Calculated properties

With r2SCAN-D4//ωB97X-D3(BJ), we obtain for the bimolecular gas-phase exchange SiF3CH3 + Al(CH3)3 → SiF2(CH3)2 + Al(CH3)2F (remark: not checked against measurements) an activation enthalpy at 298 K (from separated reactants, singlet path) of 39.3 kJ/mol.